Task: estimate the HSE06 (relaxed in HSE06) result for a-In-Ga-Zn-O (In:Ga:Zn = 1:3:6) containing an H_i defect (remark: a learned potential made the glass; not checked against measurements; the RPA puts such levels lower in energy; some of its traps are shallow in r2SCAN, and may ionise in a larger cell).
Answer: standard deviation across samples of the thermodynamic (+1/-1) transition level, each charge state at its most stable site 0.25 eV

Task: estimate the r2SCAN ΔSCF on r2SCAN+rVV10 geometries result for a C atom (in a molecule with no bond to the surface; bonded to 2 H and 2 C) of intact adsorbed (3-aminopropyl)triethoxysilane on a-SiO₂ with CH₃ bonded to surface Si at 4.1 groups/nm² (surface coverage 0.69 nm⁻²) (remark: its lab check passed, but had no case like this; one small patch, and a learned potential made the glass).
Answer: C 1s XPS binding energy referred to the vacuum level of the surface before adsorption and calibrated to a single measured peak 289.23 eV

Task: estimate the hybrid DFT (HSE06) result for N on O's site next to Sn on Ga's site in InGaZnO4 (space group P2/m) (with its cations ordered, in its lowest form at each charge) (remark: the supercell may bias an open shell's anisotropy; not checked against measurements).
Answer: lowest principal value of the elastic dipole tensor for q = +1, EF = E_VBM (positive = expansive) 8.8 eV, middle eigenvalue of the elastic dipole tensor, charge state +1, EF at the valence band maximum (positive for lattice expansion) 9.8 eV and P_max(q = +1, EF = E_VBM), largest eigenvalue of the elastic dipole tensor (positive = expansion) 15.8 eV

Task: estimate the LAK ΔSCF on r2SCAN geometries result for an O atom (bonded to 1 Si at 1.64 Å and 2 W at 2.18 Å; 1.7 Å into the amorphous SiO2 from the electrode's outer plane) in a stack of W(110)/a-SiO₂/W(110) MIM structure with 1.8 added oxygen atoms per nm² (remark: atoms' shifts narrowly missed their lab check; one small model of the interface; the stack has a lower, rebuilt form; the oxide's binding energies are probably too high).
Answer: oxygen 1s photoelectron binding energy Eb below the Fermi level, calibrated to one experimental reference line 531.21 eV

Task: estimate the hybrid DFT (HSE06) result for a Si dangling bond (backed by two Si and one O) with added H near the interface of HfO2/SiO2 on Si(001) (model 2) (0.6 Å below the upper SiO₂/Si(001) interface (interface 1), in the Si) (remark: one site in one model; a lower structure may be missing; this method missed its lab check).
Answer: energy gain on capture of a free H atom (positive if bound) without change of the charge state 0 3.64 eV, dissociation energy to release a free H atom with the Fermi level at the VBM of Si (positive if bound) 3.40 eV, hydrogen binding energy referenced to the free atom for a Fermi level in the middle of the silicon band gap (positive when bound) 3.64 eV and hydrogen binding energy referenced to the free atom for a Fermi level at the silicon conduction band edge (positive when bound) 3.61 eV

Q: What does ωB97M-V//ωB97X-D3(BJ) give for gaseous Mo(O)EtCl (name: chloro(ethyl)oxomolybdenum) (remark: a ground state's spin is unsure)?
A: The ΔE_elec(triplet − singlet) is 0.04 eV.

Q: What does DFT (r2SCAN) give for an O atom (bonded to 1 In and 3 Zn at 1.90 to 2.22 Å) in amorphous In-Zn oxide (In:Zn = 1:3) (defect-free, quenched sample 2) (remark: such values missed their lab check; a learned potential made the glass)?
A: The electric quadrupole coupling constant C_Q of the O-17 nucleus is 3.33 MHz and the asymmetry parameter of the nuclear quadrupole interaction is 0.61.

Q: What does RPBE//rev-vdW-DF2 give for dissociation of adsorbed CH₃CH₂CHC into CH₃CHCHC* and H* on Si-terminated C54 TiSi₂(111)?
A: The activation energy from the adsorbed reactant is 1.22 eV.